Calculated properties

Calculations on the second transition state in the aqueous cleavage of the Ga-As bond of Ga(OH)2(H2O)-AsH2 (a cluster model of GaAs) by OH⁻ (4 further explicit waters, etchant at 1 mol/L, hydrolysis; at this point: H transfer) with ωB97M-V/SMD//B3LYP-D4 yield an intrinsic atomic orbital charge on the central Ga of 1.36 e and an intrinsic atomic orbital charge on the leaving As of -0.45 e.
Calculations on the second transition state in the aqueous cleavage of the Ga-P bond of Ga(OH)2(H2O)-PH2 (a cluster model of GaP) by OH⁻ (1 further explicit water, etchant at 1 mol/L, hydrolysis; at this point: H transfer) with ωB97M-V/SMD//B3LYP-D4 yield an intrinsic atomic orbital charge on the central Ga of 1.37 e and an intrinsic atomic orbital charge on the leaving P of -0.55 e.
With ωB97M-V/SMD//B3LYP-D4, we obtain for the intermediate of the aqueous Ga(OH)2(H2O)-PH2 + OH⁻ reaction (Ga–P cleavage, GaP cluster model) (1 further explicit water, etchant at 1 mol/L, hydrolysis; at this point: with the bond broken and no new group other than water on the metal) an intrinsic atomic orbital charge on the central Ga of 1.38 e and an intrinsic atomic orbital charge on the leaving P of -0.64 e.